{"compound": "interfacial Hf in the Rh(111)/Ti-TiN(111) coincidence interface (Ti-terminated TiN)", "system": "1.00 nm² of interface per solute atom, surface cell ratio 16:13, relative rotation 13.9°, residual TiN strain -0.4% / -0.4%", "method": "r²SCAN", "remark": "not checked against measurements; an idealized interface, with no sites tried inside the TiN; the conductor would break within itself first", "free-surface segregation energy, solute on the TiN fracture surface, referenced to a substitutional site in bulk rhodium (negative if bound) [eV]": 3.81}
{"compound": "addition WOF4(g) + HBr(g) → W(OH)BrF4(g)", "method": "PW6B95-D3(BJ)//ωB97X-D3(BJ)", "remark": "not checked against measurements", "reaction enthalpy ΔHr (298 K) [kJ/mol]": -2.0}
{"compound": "HfF4(100) carrying one additional HfF4 formula unit", "system": "ligand transfer F* + Hacac → acac* + HF, which hands acac to the added Hf atom (originally bonded to 6 F), surface unit cell of 1.52 nm²", "method": "HSE06-D3(BJ)//r2SCAN+rVV10", "remark": "r2SCAN+rVV10 missed its lab check on barriers; a higher saddle may lie on the way; a lower path may exist", "activation energy from the adsorbed state [eV]": 1.68, "relative energy of the transition state, with the separated reactants as zero [eV]": -0.20, "Ea,reverse relative to an intermediate [eV]": 1.36}
{"compound": "H adatom on clean anatase-TiO2(101), single-adatom limit", "method": "transition-state theory on rev-vdW-DF2 with r2SCAN+rVV10's prefactor", "remark": "the same calculation in r2SCAN+rVV10 missed its lab check on barriers", "rate constant k_hop(25 °C) per path, second easiest direction [s⁻¹]": 6.5e-06, "rate constant k_hop(100 °C) per path, second easiest direction [s⁻¹]": 0.030, "rate constant k_hop(250 °C) per path, second easiest direction [s⁻¹]": 450, "rate constant k_hop(400 °C) per path, second easiest direction [s⁻¹]": 95000}